Q: What does GFN1-xTB (tight binding) give for ordered Sn₀.₄Si₀.₁Ge₀.₅ [R3m]?
A: The energy of mixing ΔE_mix (reference states: Sn₂Si₃ and Sn₂Ge₃, both in space group R3m) is -48.97 meV per atom.